Calculated properties

With PBEsol, we obtain for wurtzite Al0.75Sc0.25N with substitutional Ca (2.08% of cations) and substitutional O (2.08% of anions) (stress-free, single Al35Sc12CaN47O special quasirandom structure, collective polarization reversal through the hexagonal-BN-like intermediate) (remark: the same calculation in r2SCAN+rVV10 missed its lab check; real films switch at far lower fields) an intrinsic coercive field from the path's steepest slope (forward) of 13.6 MV/cm and an intrinsic coercive field from the path's steepest slope (backward) of 13.4 MV/cm.
Calculations on the reaction Ru(acac)2(CO)2* → Ru(CH3C(O)CC(CH3)O)(acac)(CO)2* + H* on Ru/Si-terminated CsCl-type RuSi(110) (acac: acetylacetonate) with RPBE//rev-vdW-DF2 (remark: the reactant is unbound in this method, so this means little) yield an activation barrier from the adsorbed reactant of 1.42 eV.
With r2SCAN on HSE06 geometries, we obtain for C on O's site next to Sr on Hf's site in HfZrO4 (space group Pc) (polar orthorhombic phase, Hf and Zr in alternate (001) planes, charge +1, spin 1/2, on the O site with 2 Hf and 2 Zr at a mean 2.19 Å, about C1 symmetry, nucleus: Hf with 6 O at 2.04 to 2.18 Å and 1 C at 2.36 Å, 2.36 Å from the atom with the most spin) (remark: this charge is never the stable one; the isotropic part lacks core polarization) an isotropic ¹⁷⁷Hf hyperfine coupling a of 0.20 MHz and an axial ¹⁷⁷Hf hyperfine coupling b (A∥ = a + 2b) of 3.59 MHz.
With r2SCAN+rVV10, we obtain for the band of the O-C stretch of CH3 bonded to O (one mode per cell) at the reacting site before the step OMe* + H* → MeOH (earlier: MeOH dissociates at a bond to H) on Ir(111) with no preadsorbed species (1.0 nm² supercell) (remark: not checked against measurements) an infrared intensity (per cell, field normal to the surface) of 6.8 km/mol.
Calculations on the S_N-V_N associate in wurtzite GaN (charge +1, spin 1/2, about C1 symmetry, nucleus: S with 4 Ga at 2.26 to 2.34 Å, part of the defect, 3.61 Å from the atom with the most spin) with r2SCAN on HSE06 geometries (remark: the isotropic part lacks core polarization) yield an isotropic ³³S hyperfine coupling a of -1.68 MHz and an axial ³³S hyperfine coupling b (A∥ = a + 2b) of -0.37 MHz.
With r2SCAN+rVV10, we obtain for the polar Pca2₁ phase of Hf0.5Zr0.5O2 with 6.25 cat.% Er and compensating vacancies on 1.56% of O sites ((111) film, biaxial strain ε = 0%, one Hf15Zr15Er2O63 quasirandom cell, lowest-lying unconstrained +P to −P path found, 32 f.u.) (remark: not checked against measurements) a switching barrier of 42.5 meV per formula unit.
Calculations on an In atom (with a share of the trapped electrons; neighbours O at 2.15, 2.18, 2.26, 2.28 and 2.41 Å; nearest metal In at 2.98 Å; 2.29 Å from the defect) at an O vacancy holding one H (charge -1; as H on metal; the missing O was bonded to 3 In and 1 Zn; nearest metals In at 1.8 Å, In at 2.2 Å, Zn at 2.2 Å, In at 2.3 Å and Zn at 3.7 Å) in In-Ga-Zn oxide (amorphous, 2:1:2 metal atomic ratio) with LAK ΔSCF on r2SCAN geometries (remark: not checked against measurements; a learned potential made the glass; it may ionize in a larger cell; metals trap two of the electrons, and in HSE06 such forms are almost never as stable as charge +1; without the cell's charged background, about 0.2 eV higher per unit of positive charge) yield a core-level In 3d binding-energy shift (relative to its element's mean in the defect-free film) of -0.31 eV.
With BEEF-vdW on rev-vdW-DF2 geometries, we obtain for an ordered monolayer of the phosphonic acid C7H9O3P (R-PO(OH)2 → RPO3H* + ½ H2, R = benzyl) on bare Al(111) (3.63 molecules per nm², 1 per cell) (remark: this kind of calculation missed its lab check; such changes were mostly too negative; a thicker slab binds a little more weakly) a change in work function on coating of -1.42 eV.
With HSE06, we obtain for a regular Al-O bond near the interface of Al2O3 on 4H-SiC(0001) (1.3 Å into the amorphous Al2O3 from interface 1, the Si face, (0001), of 4H-SiC against Al2O3, total charge 0, reaction: Al-O + H2O → Al-OH + H-O) (remark: one path at one site in one model; an end point may not be fully relaxed; not checked against measurements) a forward barrier of 1.26 eV, a reverse barrier of 0.19 eV and a reaction energy (final less initial state) of 1.07 eV.
Calculations on Ag on P's site in MoP (space group P-6m2) with r2SCAN (remark: not checked against measurements) yield a solution energy (against bulk Ag and bulk P) of 4.16 eV.
With PBE0-D3(BJ)//ωB97X-D3(BJ), we obtain for the protonolysis reaction Al(CH3)2Cl(g) + H2O2(g) → Al(CH3)(OOH)Cl(g) + CH4(g) a reaction enthalpy at 298 K of -141.6 kJ/mol.
Calculations on a bilayer of GaSe-type Ga2SeTe (Se-Ga-Ga-Te from the bottom) on ZrSe2 in AbC BaaB stacking (anion positions in capital letters, lowest plane first, strained to remove the lattice mismatch) with optB86b-vdW (remark: not checked against measurements; rough, as the gap is nearly or fully closed) yield a valence band maximum relative to the vacuum above of -4.900 eV and a conduction band minimum relative to the vacuum above of -4.872 eV.
With HSE06, we obtain for the Ge_Al-Zn_Al associate in w-AlN (lowest formation energy configuration for each q) (remark: the pair may not be bound; not checked against measurements) a lowest principal value of the elastic dipole (positive if it expands the crystal) (charge -2, Fermi level at the valence band top) of 13.2 eV, a middle principal value of the elastic dipole (positive if it expands the crystal) (charge -2, Fermi level at the valence band top) of 20.6 eV and a highest principal value of the elastic dipole (positive if it expands the crystal) (charge -2, Fermi level at the valence band top) of 21.5 eV.
With ωB97M-V/SMD//B3LYP-D4, we obtain for the aqueous cleavage of the Si-C bond of SiF3-CH2Si(OH)3 (a cluster model of SiC or SiCO) by HF2⁻ (3 further explicit waters, etchant at 1 mol/L, associative path) (remark: this method missed its lab check) a gas-phase electronic part of the Gibbs energy barrier at 25 °C of 198.8 kJ/mol, a continuum solvation part of the Gibbs energy barrier at 25 °C of -95.7 kJ/mol, a zero-point part of the Gibbs energy barrier at 25 °C of -4.6 kJ/mol, a thermal enthalpy part of the Gibbs energy barrier at 25 °C of -3.3 kJ/mol and an entropic (-TΔS) part of the Gibbs energy barrier at 25 °C of 9.1 kJ/mol.
Calculations on H_i in a-In-Ga-Mg-O (In:Ga:Mg = 1:1:1) (structure 6, 154 atoms per cell) with r2SCAN + transition-state theory (remark: a learned potential made the glass; not checked against measurements) yield a ratio of the proton's diffusivity to the deuteron's (at 100 °C) of 1.9, a ratio of the proton's diffusivity to the deuteron's (at 200 °C) of 1.7, a ratio of the proton's diffusivity to the deuteron's (at 300 °C) of 1.5 and a ratio of the proton's diffusivity to the deuteron's (at 400 °C) of 1.4.
With RPBE, we obtain for the Σ35 (513)[11-2] symmetric tilt grain boundary in fcc Cu (loaded normal to the GB at 0 K, lateral dimensions fixed, 40-site bicrystal, minimum width 4.4 Å, GB spacing 12 Å, 450 eV cutoff, strain relative to the clean bicrystal length, tension positive) (remark: not fully relaxed) a normal stress (at 21% strain) of 9.6 GPa.
With harmonic transition-state theory on rev-vdW-DF2, we obtain for the reaction Ni(CH2CHCH2)2* → Ni(CH2CHCH2)* + CH2CHCH2* on Al/Ni-terminated NiAl(110) precovered with 2.1 CH3CH(CH2)CH3 per nm² (0.94 nm² surface supercell) (remark: this method missed its lab check on clean surfaces' barriers; may be too fast, as any rise to the separated fragments isn't counted) a log10 of the forward rate constant in s⁻¹ (200 °C) of 10.8, a log10 of the forward rate constant in s⁻¹ (300 °C) of 11.4, a log10 of the forward rate constant in s⁻¹ (400 °C) of 11.8 and a log10 of the reaction probability per collision from the gas (300 °C, if the layer doesn't block it) of -0.1.
With optB88-vdW on rev-vdW-DF2 geometries, we obtain for an ordered monolayer of the sulfonic acid C8H18O3S (R-SO3H → RSO3* + H*, R = octyl, H* on a surface anion) on bare tetragonal SrTiO3(001), SrO-ended (packing density 3.3 molecules/nm², 1 per supercell) (remark: this kind of calculation missed its lab check; such changes were mostly too negative) a change in work function on coating (the step in the vacuum level, with no band bending) of 1.40 eV.
Calculations on rhenium at the coincidence-lattice interface of copper (111) with the titanium-terminated (111) face of TiN (solute coverage 1 atom per 0.66 nm², 4:3 coincidence cell, 30° rotation, TiN strained -2.4% and -2.4%) with PBEsol (remark: not checked against measurements; an idealized interface, with no sites tried inside the TiN) yield a segregation energy from a substitutional site in bulk Cu (negative if bound) (most stable site) of -1.05 eV.
Calculations on an O atom (neighbours Ga at 1.80 Å (which has 3 O), Ga at 1.86 Å (4 O), Zn at 1.99 Å (4 O); 2.76 Å from the defect) at an O vacancy (charge +2; the missing O was bonded to 2 Ga and 1 Zn; nearest metals Ga at 2.1 Å, Zn at 2.6 Å, Zn at 3.0 Å, Ga at 3.3 Å and Zn at 3.4 Å) in gallium zinc oxide (amorphous, 1 Ga per 5 Zn) with r2SCAN (remark: not checked against measurements; a learned potential made the glass; without the cell's charged background, about 0.2 eV higher per unit of positive charge; with the core hole its sign may differ) yield an initial-state O 1s binding-energy shift (relative to its element's mean in the defect-free film) of 0.60 eV and an initial-state O 1s binding-energy shift (relative to the same atom without the defect) of 0.78 eV.
With RPBE//r2SCAN+rVV10, we obtain for the etch step (*Ge)(*Si)GeF2 + HF(g) → (*Si)GeF3 + *GeH (HF breaking the Ge-Ge back bond; once the site has reacted with 1 F2) on Si0.5Ge0.5(100)-2×1 with one F saturating the dangling bond of each dimer atom (Ge site (starting bonds F 1.72, F 1.78, Si 2.40, Ge 2.43 Å) whose 2.43 Å bond is broken, cell area 1.22 nm²) (remark: r2SCAN+rVV10 missed its lab check on barriers; one random arrangement of the alloy) an activation barrier (from the adsorbed state) of 1.92 eV, a transition-state energy (relative to the separated reactants) of 1.83 eV and a reverse barrier of 1.32 eV.
With ωB97M-V//ωB97X-D3(BJ), we obtain for the reactant-side complex (gas-phase ligand exchange, TaH2Cl3 + AlH3 → TaH3Cl2 + AlH2Cl) (multiplicity = 1) (remark: not checked against measurements) an enthalpy at 298 K relative to the separated reactants of -137.0 kJ/mol.
With LAK on r2SCAN geometries, we obtain for a Ga atom (bonded to 3 O and 1 H; to 4 O without the defect; 1.73 Å from the defect) at an O vacancy holding two H (charge 0; as two H on metals; the missing O was bonded to 3 Ga; nearest metals Ga at 1.8 Å, Ga at 2.1 Å, Ga at 2.2 Å, Zn at 3.4 Å and Ga at 3.5 Å) in amorphous Ga-Zn oxide (Ga:Zn = 2:1) (remark: such values missed their lab check; a learned potential made the glass) a quadrupole coupling C_Q of ⁷¹Ga of 28.0 MHz.
With r2SCAN, we obtain for O_P at the Ga core of the 30° Shockley partial dislocation in GaP (space group #216) (Burgers vector 1/6⟨112⟩, line along ⟨110⟩, glide plane (111), core structure: glide set, with its core atoms paired along the line, one defect per 15.4 Å of line) (remark: this method missed its lab check in Si; includes the potential of a charged line, which depends on the cell) a binding energy to the dislocation (positive if they attract, Fermi level 0.42 eV above the valence band) of 0.86 eV and a binding energy to the dislocation (positive if they attract, Fermi level 1.47 eV above the valence band) of 0.79 eV.
With rev-vdW-DF2, we obtain for the reaction NiCp(NO)* → Ni(cyclo[CCHCHCHCH])(NO)* + H* on Ni/Si-terminated NiSi(111) precovered with 1.9 (Cp) per nm² (1.54 nm² surface supercell) a C-H distance in the transition state (breaking bond) of 1.53 Å, a magnitude of the transition state's imaginary frequency (rigid slab) of 1309 cm-1, a net Bader charge on the adsorbate in the transition state of -2.71 e and a zero-point correction to the forward barrier of -0.20 eV.
With transition-state theory on r2SCAN+rVV10, we obtain for a single Mn adatom at an A step (with a square microfacet) of Mg(0001) (remark: this method missed its lab check on barriers; the adatom is metastable, as it's lower once it enters or rearranges the surface) a rate per path of descending the step by a hop (25 °C) of 1.7e+07 s⁻¹, a rate per path of descending the step by a hop (100 °C) of 1.8e+08 s⁻¹, a rate per path of descending the step by a hop (250 °C) of 2.6e+09 s⁻¹ and a rate per path of descending the step by a hop (400 °C) of 1.1e+10 s⁻¹.
With HSE06, we obtain for a Bi-on-Al substitution in rhombohedral perovskite AlLaO$_3$ (net spin 1 μB at charge +1 and 0 μB at charge 0) (remark: one charge is never the lowest (negative U)) a mass-weighted displacement ΔQ between the charge states (+1/0) of 4.31 amu^½ Å and a largest displacement of an atom between the charge states (+1/0) of 0.35 Å.
With HSE06, we obtain for Mn on Hf's site in HfSiO4 (space group I41/amd) (charge +1, spin 2, about Cs symmetry, nucleus: O with 1 Si at 1.65 Å, 1 Mn at 1.90 Å and 1 Hf at 2.38 Å, 1.9 Å from the atom with the most spin) (remark: the ground state is unsure) a net p spin on the atom (in its PAW sphere) of -0.012 electrons.
With r2SCAN, we obtain for an O atom (bonded to 3 In and 1 Zn; 3.70 Å from the defect) at interstitial H (charge +1; as a hydroxyl; nearest metals Zn at 2.4 Å, Zn at 2.5 Å, Zn at 2.5 Å, In at 2.8 Å and Zn at 2.9 Å) in indium zinc oxide (amorphous, 2 In per 1 Zn) (remark: not checked against measurements; a learned potential made the glass; without the cell's charged background, about 0.2 eV higher per unit of positive charge; with the core hole its sign may differ) an initial-state O 1s binding-energy shift (relative to its element's mean in the defect-free film) of 0.33 eV and an initial-state O 1s binding-energy shift (relative to the same atom without the defect) of 0.00 eV.
With HSE06 ΔSCF, we obtain for an added F atom (bonded to 1 Si at 1.57 Å; 5.7 Å into the amorphous SiO2 from the interface) at an O vacancy with added F (charge +1; 5.7 Å into the amorphous SiO2 from the interface) in a stack of bilayer of a-SiO2 on top of a-InGaZnO4 (remark: atoms' shifts narrowly missed their lab check; one small model of the interface) a core-level F 1s binding energy (from the valence band maximum of amorphous InGaZnO4, calibrated to one measured line) of 683.83 eV.
Calculations on the reaction NH2(g) + H* → NH3(g) (abstraction by a radical) at a surface C atom on H-terminated diamond(001)-(2×1) (surface cell area 1.01 nm²) with RPBE//r2SCAN+rVV10 (remark: not checked against measurements) yield an adsorption energy before reaction (negative if bound) of 0.03 eV, a reaction energy (from the separated reactants to the separated products) of -0.32 eV, a reaction energy (from the separated reactants to the adsorbed products, before desorption) of -0.31 eV and a desorption energy of the gaseous product of -0.01 eV.
With r2SCAN+rVV10 on r2SCAN geometries, we obtain for (111) cleavage with Fe replacing Co atoms at the fracture plane in CoSi2 (space group #225) (fluorite-type structure, 2.05 Fe per nm² (1 per 4 primitive surface cells), charge-neutral cell, cleaved between atomic planes 1.53 Å apart, Si-terminated on both sides) (remark: not checked against measurements) a change in the rigid work of separation per Fe atom (from the pure crystal's) of -0.19 eV, a peak traction (in rigid separation, estimated at r2SCAN's peak opening) of 31.6 GPa and a relative change in the peak traction (from the pure crystal's, estimated at r2SCAN's peak opening) of -0.8 %.